Computed values

At the HISS level, Al4 La4 S1 Se1 (No. 12) shows a density of states within about 0.4 eV of the Fermi energy of 0.297 states/eV per atom, a G$_{VRH}$ of 50.79 GPa, a Hill Young's modulus E$_{H}$ of 122.8 GPa, a highest Γ-point phonon frequency of the simulation cell of 419.4 cm^-1, a La$_{2}$Al$_{2}$Se–La$_{2}$Al$_{2}$S mixing energy (R-3m endmembers as reference) of 2.436 meV/atom and a ν$_{VRH}$ of 0.209.
At the r2SCAN-L level, Al1 Au1 Cu1 (No. 156) shows a density of states within about 0.2 eV of the Fermi energy of 0.259 states/eV per atom and a Fermi-surface average of v$_{F}$ of 10.24 10⁵ m/s.
According to PET-OMat-S (machine-learned potential), Al2 B1 (No. 164) has a V/N of 12.8 A^3/atom.
According to r²SCAN, Cd1 Mg1 Se2 (No. 115) (biaxially strained by -0.75% in the (100) plane) has an ε(0) of 8.1.